DFT results

We ran revTPSS on BaZrSe2 [P63/mmc] (remark: doubtful: it includes the strain energy of another functional's geometry) and found that its formation enthalpy is -1.54 eV atom⁻¹.